{"formula": "alpha-Al₂O₃", "case": "Rh_Al center, charge -3, spin 1/2, about C1 symmetry, nucleus: O with 3 Al at 1.79 to 1.86 Å and 1 Rh at 2.12 Å, 2.12 Å from the atom with the most spin", "xc": "PBEsol on HSE06 geometries", "remark": "this charge is never the stable one", "¹⁷O A_iso [MHz]": -39.5, "axial component of the ¹⁷O hyperfine tensor, (A∥ − A_iso)/2 [MHz]": -11.7, "¹⁷O CQ [MHz]": -1.00, "N↑ − N↓ in the atom's Voronoi cell [electrons]": 0.068}
{"formula": "HfZrO4", "sg": "Pc", "case": "Ga on Hf's site next to Si on Hf's site, polar orthorhombic phase, Hf and Zr in alternate (001) planes, charge 0, spin 1/2, about C1 symmetry, nucleus: O with 1 Ga at 1.89 Å, 1 Zr at 2.15 Å and 1 Hf at 2.22 Å, 2.99 Å from the atom with the most spin", "xc": "PBEsol on HSE06 geometries", "remark": "a lower, rearranged state exists", "¹⁷O A_iso [MHz]": -2.74, "axial component of the ¹⁷O hyperfine tensor, (A∥ − A_iso)/2 [MHz]": -4.49, "¹⁷O CQ [MHz]": -3.83, "N↑ − N↓ in the atom's Voronoi cell [electrons]": 0.027}
{"formula": "bare Ag(111) surface", "case": "ordered monolayer of the sulfonic acid C4H10O3S (R-SO3H → RSO3* + ½ H2, R = butyl), areal density 3.97 nm⁻², 2-molecule supercell", "xc": "optB88-vdW on rev-vdW-DF2 geometries", "remark": "not checked against measurements; noisy by about 0.05 eV", "surface work function prior to functionalisation [eV]": 4.81}
{"formula": "H adatom on W(100)", "xc": "transition-state theory on PBEsol with r2SCAN+rVV10's prefactor", "remark": "the same calculation in r2SCAN+rVV10 missed its lab check on barriers", "hopping rate per path in the second easiest direction at 25 °C [s⁻¹]": 130000, "hopping rate per path in the second easiest direction at 100 °C [s⁻¹]": 6e+06, "hopping rate per path in the second easiest direction at 250 °C [s⁻¹]": 5e+08, "hopping rate per path in the second easiest direction at 400 °C [s⁻¹]": 6e+09}
{"formula": "β-Si₃N₄", "case": "C_Si–B_Si center, total spin moment of 0 μB in the -1 charge state and 1 μB in the -2 charge state", "xc": "HISS", "remark": "the pair isn't bound at some charges; such values missed their lab check", "Franck–Condon relaxation energy in charge state -1 after a vertical transition from charge state -2 [eV]": 1.33, "Huang-Rhys parameter for charge state -1, from the relaxed geometry of charge state -2": 18, "effective vibrational energy ħΩ of the charge -1 state along the -1/-2 configuration coordinate [meV]": 68, "effective vibrational energy ħΩ of the charge -2 state along the -1/-2 configuration coordinate [meV]": 45, "emission FWHM at 0 K for hole capture in charge state -2 [eV]": 0.44}
{"formula": "near-interface oxygen vacancy in a-La₂O₃/a-HfO₂", "case": "4-coordinated site (all La) in amorphous La₂O₃, 5.7 Å away from interface 1", "xc": "TASK", "remark": "one site in one model; shallow levels aren't counted; the defect moves or rebonds away from this site; a nearby site is lower; a lower state of another sort isn't counted; includes a wider rearrangement of the stack; a charge that is stable in HSE06 wasn't tried in r2SCAN; a lower structure may be missing", "stable charge state q at EF = EV (amorphous La₂O₃) [e]": 2, "thermodynamically stable charge state for EF at the a-La₂O₃ CBM [e]": -2}
{"formula": "Me-amd adsorbed on Ru(10-15) precovered with 23.6 B per nm²", "case": "1.69 nm² cell, Me-amd: N,N'-dimethylacetamidinate", "xc": "rev-vdW-DF2", "remark": "the search may have missed a lower arrangement of the layer", "net atoms-in-molecules (AIM) charge of the adsorbate [e]": -0.73, "ΔΦ (after minus before adsorption) [eV]": -1.22, "largest harmonic frequency of the adsorbed species [1/cm]": 3077}
{"formula": "Sc solute at the CSL-matched Cu(111)‖Ru(0001) interface", "case": "area per solute 0.72 nm², surface cell ratio 13:12, relative rotation 16.1°, residual Ru strain -2.7% / -2.7%", "xc": "DFT (r2SCAN)", "remark": "not checked against measurements; an idealized interface, with no sites tried inside the Ru", "ΔE_seg for the most stable segregation site, bulk Cu substitutional reference (negative = attractive) [eV]": -0.70}
{"formula": "amorphous In-Ga-Zn oxide (In:Ga:Zn = 3:1:1)", "case": "O atom (bonded to 1 In, 1 Ga and 1 Zn; 3.52 Å from the defect) at interstitial H (charge -1; as a hydroxyl; nearest metals In at 2.7 Å, In at 2.7 Å, In at 2.7 Å, In at 2.8 Å and Ga at 3.1 Å)", "xc": "LAK on r2SCAN geometries", "remark": "such values missed their lab check; a learned potential made the glass; metals trap two of the electrons, and in HSE06 such forms are almost never as stable as charge +1; includes a lasting rearrangement of the glass", "¹⁷O quadrupolar coupling constant C_Q [MHz]": 4.12}
{"formula": "a 2-atom Ru cluster on bare rutile TiO2(110)", "case": "lowest form found, unreacted with the surface", "xc": "DFT (PBEsol)", "remark": "the same calculation in r2SCAN+rVV10 missed its lab check; the intact adatom is only metastable; depends on the slab's thickness", "cluster binding energy per atom vs. separated adatoms on the surface (positive = bound) [eV]": 1.02, "dissociation energy for loss of one atom as an isolated adatom [eV]": 2.03}
{"formula": "BN", "sg": "F-43m", "case": "Be on B's site next to interstitial H, charge -1, spin 1/2, about C3v symmetry, nucleus: N with 3 B at 1.51 to 1.54 Å and 1 Be at 1.68 Å, 1.84 Å from the atom with the most spin, mean of 3 alike", "xc": "hybrid DFT (HSE06)", "remark": "this charge is never the stable one", "¹⁴N A-tensor eigenvalue of smallest magnitude [MHz]": 24.0, "principal component of A(¹⁴N) with the second-largest magnitude [MHz]": 24.1, "¹⁴N HFC tensor principal value of greatest magnitude [MHz]": 34.3, "core polarisation term of the ¹⁴N isotropic HFCC [MHz]": -2.65}
{"formula": "the aqueous cleavage of the Si-Si bond of SiH(SiH3)F-SiH3 (a cluster model of silicon) by OH⁻", "case": "3 further explicit waters, etchant at 1 mol/L, associative path", "xc": "ωB97M-V/SMD//B3LYP-D4", "remark": "this method missed its lab check", "gas-phase electronic energy term in the Gibbs free energy barrier ΔG‡ at 25 °C [kJ mol⁻¹]": -61.4, "contribution of implicit solvation to the free energy of activation at 25 °C [kJ mol⁻¹]": 33.5, "vibrational zero-point term in the activation Gibbs energy at T = 25 °C [kJ mol⁻¹]": 3.3, "thermal contribution to the activation enthalpy (excluding zero-point energy) at 25 °C [kJ mol⁻¹]": -2.6}
{"formula": "hydroxylated monoclinic HfO2(-111), with 2.3 terminal OH and 2.3 bridging OH per nm²", "case": "surface O atom (bonded to 3 Hf, and to W of the adsorbate; 1.0 Å below the adsorbate-free surface's top heavy atom) beside the adsorbed product of the step O-H* + WCl5 → O-WCl4* + HCl, coverage 0.76 per nm²", "xc": "HSE06 ΔSCF on r2SCAN+rVV10 geometries", "remark": "its lab check passed, but had no case like this; the product may have lower forms", "O 1s binding energy (referenced to the vacuum level of the adsorbate-free surface, calibrated to one measured line) [eV]": 535.80, "binding energy offset of the oxygen 1s photoemission peak from the substrate's own peak [eV]": 0.61}
{"formula": "amorphous In-Ga-Zn oxide (In:Ga:Zn = 5:1:6)", "case": "nearest metal to an H on metal at an O vacancy holding one H (charge -1; with two electrons trapped on metals)", "xc": "r2SCAN ΔSCF", "remark": "not checked against measurements; a learned potential made the glass; most sites may ionize in a larger cell; some sites aren't minima in HSE06; some sites include a lasting rearrangement of the glass; most sites are probably less stable than at charge +1", "1σ spread of the Zn 2p core-level binding-energy shift over 13 sites where that atom is Zn [eV]": 0.19}
{"formula": "aqueous cleavage of the Ge-N bond of Ge(OH)3-NHGeH3 (a cluster model of germanium oxynitride) by water", "case": "associative pathway in pure water, 3 extra explicit H2O", "xc": "ωB97M-V/SMD//B3LYP-D4", "remark": "this method missed its lab check", "electronic energy change on forming the reactant complex from the isolated reactants [kJ mol⁻¹]": -46.2, "relative electronic energy of TS1 (Ge–O formation and 2 H transfers, separated reactants taken as zero) [kJ mol⁻¹]": -1.9, "E_elec rel. to isolated reactants (INT, adduct) [kJ mol⁻¹]": -71.1, "electronic energy of the germanium–nitrogen bond cleavage transition state (TS2) referenced to the infinitely separated reactants [kJ mol⁻¹]": -41.3, "ΔE_elec of the product complex vs. separated reactants [kJ mol⁻¹]": -53.8}
{"formula": "Ni₂Si", "sg": "Pnma", "case": "Ta diffusing by the vacancy mechanism, substitutional on the Ni site, paired with a Ni vacancy, b < a < c setting", "xc": "optB86b-vdW on r2SCAN geometries", "remark": "not checked against measurements", "vacancy–solute binding energy, positive for attraction [eV]": 0.25}